DFT results

Crystal; Symmetry; Case; Theory; Remark; E_form [eV per atom]; lab value
monoclinic cadmium hafnate; C2/m; -; revPBE; -; -2.35; -
monoclinic ordered Hf₀.₅Zr₀.₅TiNbN₃; C2; -; PET-OMAD-S (machine-learned potential); -; -1.69; -
orthorhombic GaIn₂As₃; Imm2; -; PW91; doubtful: it includes the strain energy of another functional's geometry; -0.27; -
WIrO4; Cmmm; -; GGA-PBE; -; -1.36; -
tetragonal niobium arsenide; I4₁md; -; GGA-PBE; -; -0.69; -
MgMnMo2N4; P-3m1; -; LDA; -; -0.94; -
Mg4CdO5; Immm; -; GGA-PBE; doubtful: it includes the strain energy of another functional's geometry; -2.29; -
CdHgSSe; R3m; -; GGA-PBEsol; -; -0.37; -
trigonal Pt₂HfS₆; P3̄1m; nanosheet, thickness 1 layer; GGA-PBEsol; doubtful: it includes the strain energy of another functional's geometry; -0.80; -
Sn4Se3S5; Cm; sheet, 1 layer; PBE+D3(BJ); -; -0.38; -
monoclinic ordered TiGe₀.₅Si₁.₅; P2/c; -; RPBE; doubtful: it includes the strain energy of another functional's geometry; -0.45; -
orthorhombic ordered Zr₀.₅Ti₀.₅AlSb; F222; -; r²SCAN; -; -0.39; -
sanmartinite (zinc tungstate); -; -; GGA-PBEsol; -; -2.00; formation enthalpy = -293 kcal/mol, or -2.12 eV/atom (298 K)
orthorhombic ordered SrIn₀.₅Al₃.₅; C222; -; r²SCAN; -; -0.27; -
L12 Ni₃Mn; -; -; GGA-PBEsol; doubtful: it includes the strain energy of another functional's geometry; -0.08; -
GaBAl2N2P2; Pm; -; rSCAN; doubtful: it includes the strain energy of another functional's geometry; -0.63; -